DFT results

According to r2SCAN ΔSCF on r2SCAN+rVV10 geometries, a surface Zn atom (bonded to 4 O; 1.3 Å below the adsorbate-free surface's top heavy atom) beside the adsorbed product of the step OH* + HCOOH → O2CH* + H2O on hydroxyl-covered wurtzite-type ZnO(0001) bearing 5.6 bridge-bonded OH groups per square nanometer (surface coverage 0.92 nm⁻²) (remark: the slab has an unscreened polarization field; the slab's own field lowers the top's lines by roughly 0.2 eV against the substrate's; the product may have lower forms) has a core-level Zn 2p3/2 binding-energy shift (relative to the substrate's own line) of 0.69 eV and an initial-state part of the Zn 2p3/2 shift (relative to the substrate's own line) of 0.48 eV.